DFT results

2H-BaMnO3 (space group P63/mmc)
functional: MACE-MPA-0 (machine-learned potential)
remark: not the ground state
energy difference ΔE with respect to the P63cm phase: 7.250 meV/atom